Calculated properties

r2SCAN with HSE06 band edges predicts that Ge at the C position in 3C-silicon carbide (F-43m, cubic) (μ_i = μ_i(pure element) for every species) (remark: not converged with the cell's size; not checked against measurements) has a ΔH_f (E_F = E_VBM + E_g/2) of 4.65 eV and a ground-state defect charge for E_F − E_V = E_g/2 of 0.00 e.